Q: What does r2SCAN give for Ag7Bi3 (space group C2/m) (on the lattice of Ag7In3)?
A: The mean distance to the closest neighbouring atom is 2.884 Å and the avg. NN distance at the Bi site (12 neighbors) is 2.995 Å.